Calculated properties

| formula | symmetry | system | theory | result |
|---|---|---|---|---|
| wurtzite AlN | P63mc | Ga on Al's site next to a vacancy of Al, charge -2, spin 1/2, about Cs symmetry, nucleus: N with 3 Al at 1.79 to 1.80 Å, 3.49 Å from the atom with the most spin | DFT-HSE06 | C<sub>Q</sub>(¹⁴N) -0.43 MHz; electric field gradient asymmetry parameter 0.07; Voronoi atomic spin population ρ 0.020 electrons; site-projected net spin of s character (PAW sphere) 0.001 electrons; local p-channel spin population (PAW-sphere projection) 0.015 electrons |
| wurtzite GaN | P63mc | Al on Ga's site next to Ca on Ga's site, charge +1, spin 1, about C1 symmetry, nucleus: N with 3 Ga at 1.96 to 1.98 Å and 1 Ca at 2.26 Å, 3.84 Å from the atom with the most spin | r2SCAN on HSE06 geometries | C<sub>Q</sub>(¹⁴N) 2.06 MHz; Voronoi atomic spin population ρ 0.552 electrons |